Calculated properties

Task: estimate the DFT (PBEsol) result for Au3Cu2 (space group R-3m, No. 166).
Answer: mass density 15.84 g/cc, average nearest-neighbor distance 2.618 Å, cell parameter a 2.791 Å, length of lattice vector c 33.47 Å and mean bond length between the Au site and its 12 nearest neighbours 2.834 Å